First-principles data

a Si dangling bond (backed by two Si and one O) with added F near the interface of HfSiO4 on Si(001), 0.6 Å into the Si from interface 2, the lower (001) face of Si against HfSiO4
functional: r2SCAN
remark: one site in one model; the site was built around H, so may be tight; a lower structure may be missing; not checked against measurements
passivation reaction energy (negative if exothermic) exchanging atoms with F2 molecules (Fermi level at mid-gap of Si): -5.24 eV
passivation reaction energy (negative if exothermic) from HF, releasing 1/2 H2 (Fermi level at mid-gap of Si): -2.43 eV

gas-phase reaction NiF2 + SiH4 → NiHF + SiH3F
functional: CCSD(T)//PBE0-D3(BJ)
remark: not checked against measurements; the program warned about an electronic state; a large T1 diagnostic
reaction enthalpy at 298 K: -18.2 kJ/mol

perovskite-structured NaTaO3, stress-free, space group Pnma
functional: r²SCAN+rVV10
remark: not checked against measurements
shortest pseudocubic lattice constant: 3.866 Å
middle pseudocubic lattice constant: 3.866 Å
longest pseudocubic lattice constant: 3.871 Å
volume per formula unit: 57.84 Å³
largest displacement from an ideal site: 0.43 Å

an N dangling bond (backed by three Ga) with S in place of the N near the interface of SiO2 on the polar faces of Al0.25Ga0.75N, 1.1 Å into the Al0.25Ga0.75N from interface 2, the N face, (000-1), of Al0.25Ga0.75N against SiO2
functional: HISS
remark: one site in one model; the defect moves or rebonds away from this site; the same calculation in HSE06 missed its lab check
transition level above valence band of Al0.25Ga0.75N (+2/0): 1.55 eV

GaN, Mn–vacancy defect pair (MnGa–VN), charge -1, spin 2, about C1 symmetry, nucleus: Ga with 3 N at 1.97 to 2.02 Å, 2.76 Å from the atom with the most spin
functional: r²SCAN on HSE06 geometries
remark: may be spin-contaminated
quadrupole coupling eQVzz/h of ⁶⁹Ga: 13.5 MHz
net spin on the atom (in its Voronoi cell): -0.183 electrons

SiO2(101) (α-cristobalite, 4.9 single silanols/nm²), band of the Si-O stretch of OH bonded to Si (mixed with the motion of the slab's own bonds; the lower in wavenumber of 2 such; one mode per cell) at the reacting site before the step O-HfCl3* + H2O2 → O-HfCl2(OOH)* + HCl (earlier: HfCl4 binds at O-H and loses Cl as HCl), 1.6 nm² cell
functional: r²SCAN+rVV10
remark: not checked against measurements
infrared intensity (per cell, field normal to the surface): 30 km/mol

the gas-phase protolysis Ti(NH2)Cl3 + NH3 → Ti(NH2)2Cl2 + HCl
functional: PW6B95-D3(BJ)//ωB97X-D3(BJ)
remark: the same calculation in ωB97M-V missed its lab check on transition metals' reaction enthalpies
reaction enthalpy at 298 K: 69.7 kJ/mol

Ge(001) surface with a 2×1 surface unit cell and H termination, reaction AsH3(g) + H* → AsH2* + H2(g) (exchange with a surface group; the two bonds swap partners) at a surface Ge atom, 2.56 nm² cell
functional: transition-state theory on RPBE//r²SCAN+rVV10
remark: not checked against measurements
log10 of the rate of crossing the barrier in s⁻¹ (from the gas at 1 Torr, per free site, 300 °C): -13.1
log10 of the rate of crossing the barrier in s⁻¹ (from the gas at 1 Torr, per free site, 400 °C): -10.7
log10 of the rate of crossing the barrier in s⁻¹ (from the gas at 1 Torr, per free site, 500 °C): -8.8